Calculated properties

1. MgHg3Se2Te2 (Pmm2), neutral Cu interstitial, 32-atom cell: rev-vdW-DF2 calculated gap between the highest occupied and lowest unoccupied levels 0.000 eV
2. Cu2ZnSnSe4 (I-42m), Ge substituting for Se, 1 in 16: DFT-HSE06 calculated gap between the highest occupied and lowest unoccupied levels 0.000 eV
3. In2Al4N5As (P3m1, trigonal), neutral interstitial aluminum, 48-atom host supercell: DFT-HSE06 calculated gap between the highest occupied and lowest unoccupied levels 0.000 eV
4. In4Ga3AlAs8 (Pm), neutral In vacancy (site 3 of 4), 32-atom cell: DSH (remark: doubtful: the moment doesn't fit the electron count, so bands are partly filled on this k-mesh) calculated gap between the highest occupied and lowest unoccupied levels 0.000 eV, total magnetic moment per cell 2 μB, highest spin magnetic moment among all atomic sites 0.379 μB
5. ordered InP0.4Sb0.6 (Cm, monoclinic), neutral phosphorus monovacancy (site 2 of 2), 40-atom host supercell: r2SCAN+D4 calculated gap between the highest occupied and lowest unoccupied levels 0.000 eV
6. ordered Sn0.3125Ge0.3125Si0.375 (P1, triclinic), neutral tin monovacancy (site 3 of 5), 32-atom host supercell: DFT-HSE06 calculated gap between the highest occupied and lowest unoccupied levels 0.000 eV
7. RbTaP2O8 (C2/m), N substituting for O (site 2 of 3), 1 in 24: DFT-PBEsol calculated gap between the highest occupied and lowest unoccupied levels 0.560 eV
8. Zr3GeO8 (I-42m, tetragonal), cobalt-on-germanium substitution, 1/4 substitution: DFT-PBEsol calculated gap between the highest occupied and lowest unoccupied levels 0.269 eV
9. HfTi2Zn3 (P4/mmm, tetragonal), neutral hafnium-on-titanium antisite, 24-atom host supercell: optB88-vdW calculated gap between the highest occupied and lowest unoccupied levels 0.000 eV
10. In4Ga3PAs6 (P1, triclinic), neutral interstitial arsenic, 28-atom host supercell: r2SCAN+D4 calculated gap between the highest occupied and lowest unoccupied levels 0.000 eV
11. ordered Sn0.375Ge0.3125Si0.3125 (P3m1, trigonal), bismuth-on-germanium substitution (site 1 of 5), 1/15 substitution: DFT-HSE06 calculated gap between the highest occupied and lowest unoccupied levels 0.000 eV
12. lutetium digermanate (Lu2Ge2O7) (C2/m, monoclinic), nitrogen-on-oxygen substitution (site 3 of 3), 1/21 substitution: WC calculated gap between the highest occupied and lowest unoccupied levels 0.898 eV
13. Rb2Ag2SeTe (P-6m2), neutral Rb interstitial, 24-atom cell: AM05 calculated gap between the highest occupied and lowest unoccupied levels 0.000 eV
14. PdCuGaO4 (Imma, orthorhombic), neutral gallium-on-copper antisite, 28-atom host supercell: DFT-HSE06 (remark: doubtful: the moment doesn't fit the electron count, so bands are partly filled on this k-mesh) calculated gap between the highest occupied and lowest unoccupied levels 0.000 eV, total magnetic moment per cell 1 μB, highest spin magnetic moment among all atomic sites 0.567 μB
15. SnGe11 (P-4m2, tetragonal), neutral germanium monovacancy (site 4 of 6), 24-atom host supercell: DFT-HSE06 calculated gap between the highest occupied and lowest unoccupied levels 0.000 eV
16. Si8Ge5Sn3 (P3m1): vdW-DF-C09 calculated gap between the highest occupied and lowest unoccupied levels 0.000 eV
17. Cu2ZnGeTe4 (I-42m), Re substituting for Ge, 1 in 5: r2SCAN+D3(BJ)-ATM calculated gap between the highest occupied and lowest unoccupied levels 0.000 eV
18. MnSb2Te4 (P-1), Cr substituting for Mn (site 2 of 2), 1 in 4: GAM (remark: not the ground state) calculated gap between the highest occupied and lowest unoccupied levels 0.000 eV
19. PdFeCl4 (I-4, tetragonal), neutral iron-on-palladium antisite, 24-atom host supercell: B3PW91 calculated gap between the highest occupied and lowest unoccupied levels 1.726 eV, total magnetic moment per cell 20 μB, highest spin magnetic moment among all atomic sites 3.635 μB
20. Sr3Mg2Cu2As4 (P-3m1, trigonal), indium-on-magnesium substitution, with 25% indium: DFT-r2SCAN calculated gap between the highest occupied and lowest unoccupied levels 0.000 eV
21. B5N3P2 (Imm2): WC calculated gap between the highest occupied and lowest unoccupied levels 0.055 eV
22. cinnabar-type mercuric selenide (P3221, trigonal), silicon-on-selenium substitution, with 16.7% silicon: r2SCAN+D3(BJ) calculated gap between the highest occupied and lowest unoccupied levels 0.000 eV
23. stannite Cu2CdSiTe4, rhenium-on-cadmium substitution, 1/4 substitution: DFT-HSE06 (remark: doubtful: the moment doesn't fit the electron count, so bands are partly filled on this k-mesh) calculated gap between the highest occupied and lowest unoccupied levels 0.000 eV, total magnetic moment per cell 1.25 μB, highest spin magnetic moment among all atomic sites 1.054 μB
24. laitakarite (Bi4Se3), sodium-on-bismuth substitution (6-fold site), 1/16 substitution: rVV10 calculated gap between the highest occupied and lowest unoccupied levels 0.000 eV
25. ordered Hg0.625Zn0.375Te (P1, triclinic), neutral zinc-on-tellurium antisite (site 4 of 8), 32-atom host supercell: DFT-PBEsol calculated gap between the highest occupied and lowest unoccupied levels 0.185 eV
26. Lu2Sn2O7 (Fd-3m), Ti substituting for Lu, 1 in 8: DFT-HSE06 calculated gap between the highest occupied and lowest unoccupied levels 2.461 eV, total magnetic moment per cell 1 μB, highest spin magnetic moment among all atomic sites 0.784 μB
27. InAlPSb (R3m), Ge substituting for In (next to 4 Sb), 1 in 8: DFT-HSE06 calculated gap between the highest occupied and lowest unoccupied levels 0.000 eV
28. Ga4Al2N3P3 (P2, monoclinic), neutral nitrogen monovacancy (next to 2 Al and 2 Ga), 24-atom host supercell: DFT-PBEsol calculated gap between the highest occupied and lowest unoccupied levels 0.000 eV
29. 3R β-CuCNS (R3m), Pt substituting for Cu, 1 in 8: DFT-PBEsol (remark: doubtful: a missing or small moment may come from starting with too little spin, or none) calculated gap between the highest occupied and lowest unoccupied levels 0.000 eV
30. FeSi-type RuGe, cobalt-on-ruthenium substitution, 1/16 substitution: DFT-PBEsol calculated gap between the highest occupied and lowest unoccupied levels 0.000 eV
31. Be2CuGaSe4 (I-42m, tetragonal), cobalt-on-copper substitution, 1/4 substitution: DFT-HSE06 calculated gap between the highest occupied and lowest unoccupied levels 1.338 eV, total magnetic moment per cell 2 μB, highest spin magnetic moment among all atomic sites 1.884 μB
32. hexagonal yttrium(III) oxide (P-3m1, trigonal), tungsten-on-yttrium substitution, 1/18 substitution: DD-RSH-CAM calculated gap between the highest occupied and lowest unoccupied levels 4.339 eV, total magnetic moment per cell 3 μB, highest spin magnetic moment among all atomic sites 1.623 μB